We ran DFT (r2SCAN) on trigonal MgCdZn$_4$Se$_6$ (space group P3m1) and found that its formation energy is -0.91 eV/atom.
When cubic IrSbTe (space group P2$_1$3) ((111) biaxial strain, ε = +2%) is calculated with DFT (r2SCAN), the volume is 22.9 Å³/atom.
We ran DFT (r2SCAN) on monoclinic SbGa$_3$P$_2$As$_2$ (space group Cm) and found that its mean distance from the Sb site to its 4 nearest neighbours is 2.690 Å.
When Cs3RhO4 (space group I4/mmm) is calculated with hybrid DFT (HSE06), the theoretical band gap is 1.24 eV.
We ran DFT (r2SCAN) on tetragonal In$_2$CS (space group I$\bar{4}$2d) and found that its density is 5.473 g/cm³, its mean distance to the nearest neighbour is 2.289 Å, its lattice constant a is 5.563 Å, its lattice constant c is 10.73 Å and its mean distance from the In site to its 2 nearest neighbours is 2.177 Å.
When rhombohedral CoAg (space group R$\bar{3}$m) (magnetic moments reversed on every other (10$\bar{1}$1) plane) is calculated with DFT (PBEsol), the net magnetic moment is 0.00 μB/atom.
When trirutile-type magnesium ditantalate (+3% axial strain in the [110] direction) is calculated with hybrid DFT (HSE06), the lattice constant a is 4.797 Å, the lattice constant c is 9.110 Å, the density is 7.642 g/cm³, the mean distance to the nearest neighbour is 1.986 Å, the shortest distance from Ta to its first shell of neighbours is 1.955 Å and the longest distance from Ta to its first shell of neighbours is 2.032 Å. When unstrained MgTa2O6 (trirutile, P42/mnm) is measured, a = 4.713, c = 9.187 Å.
When monoclinic TiMoReS$_6$ (space group Cm) (+2.4% axial strain in the [100] direction) is calculated with rev-vdW-DF2, the theoretical band gap is 0.00 eV.
We ran DFT (r2SCAN) on monoclinic YScNb$_3$C$_4$ (space group Cm) ((001) biaxial strain, ε = -1.2%) and found that its density of states within about 0.2 eV of the Fermi level is 0.305 states/eV per atom, its energy relative to the unstrained cell is 5.573 meV/atom and its mean in-plane stress, positive in tension is -5.579 GPa.
We ran DFT (r2SCAN) on tetragonal PdNi$_3$Ge$_2$ (space group P4mm) and found that its reflectance at 589 nm is 54.35 %, its refractive index at 589 nm is 3.036, its extinction coefficient at 589 nm is 3.212, its refractive index at 193 nm is 1.504 and its extinction coefficient at 193 nm is 1.902.
When cinnabar (mercury(II) sulfide) (space group P3$_2$21) ((11$\bar{2}$0) biaxial strain, ε = +0.75%) is calculated with rev-vdW-DF2, the energy relative to the unstrained cell is 0.379 meV/atom and the mean in-plane stress, positive in tension is 0.331 GPa.
When C5H5NO3S (space group P21/c) (at 2 GPa) is calculated with r2SCAN+D3(BJ), the longest distance from C to its first shell of neighbours is 1.385 Å and the change in volume is -7.775 %.